When a surface Zr atom (bonded to 6 O, and to N of the adsorbate; 1.0 Å below the adsorbate-free surface's top heavy atom) beside the adsorbed product of the step O-H* + O-Hf(NEtMe)3* → (O)2Hf(NEtMe)2* + HNEtMe (earlier: Hf(NEtMe)4 binds at O-H and loses NEtMe as HNEtMe) on hydroxylated monoclinic ZrO2(001), with 7.5 bridging OH per nm² (coverage 0.93 per nm²) is calculated with PBEsol ΔSCF on r²SCAN+rVV10 geometries (remark: its lab check passed, but had no case like this; its calibration, in a metal, may not carry over; the product may have lower forms; less sure for a transition metal in a compound), the core-level Zr 3d5/2 binding energy (from the vacuum level of the adsorbate-free surface, calibrated to one measured line) is 186.16 eV.